DFT results

Crystal  Space group  Theory  Heat of formation [eV per atom]
monoclinic Rb6K12Tm5AgV12O48  #12  DFT-r2SCAN  -2.70
monoclinic KTeO3F  #14  r2SCAN+rVV10  -1.69